Q: What does r2SCAN give for the (110) surface of MgAg5Al2 (space group Immm)?
A: The surface energy γ is 0.81 J/m^2.

Q: What does r2SCAN give for Tb3Ni6Ga2 (space group Im-3m)?
A: The bulk resistivity at room temperature is 130.5 μΩ·cm.

Q: What does a model fitted to full electron-phonon transport (PBEsol, on bands fitted to HSE06's) give for the silver indium gallium oxide Ag2InGaO4 (space group P-3m1) (carriers: electrons)?
A: The maximum n-type power factor (direction-averaged, from a model fitted to full matrix elements) is 6.4 μW/(cm K²).

Q: What does HSE06 give for the indium niobium oxide InNbO3 (space group R-3)?
A: The magnetization M is 0.00 Bohr magnetons per atom.